Simulation summary

DFT (r2SCAN) predicts that an O atom (bonded to 2 Ga and 1 Zn; 2.73 Å from the defect) at interstitial H (charge -1; as H on metal; nearest metals Ga at 1.5 Å, Ga at 2.5 Å, Ga at 2.6 Å, Zn at 3.2 Å and Ga at 3.4 Å) in low-density amorphous InGaZnO4 (5.53 g/cm³) (remark: such values missed their lab check; a learned potential made the glass; usually not the lowest form at this charge; includes a lasting rearrangement of the glass) has a C_Q (e²qQ/h) of ¹⁷O of 5.28 MHz and an asymmetry parameter of the nuclear quadrupole interaction of 0.41.